{"formula": "silicon carbide (SiC)", "sg": "F-43m", "case": "in biaxial tension in (110), equal strains in the plane, free along its normal", "xc": "HSE06 on r2SCAN geometries", "remark": "on a coarse k-mesh that may miss the band edges", "band gap (at r2SCAN's highest stress) [eV]": 2.00}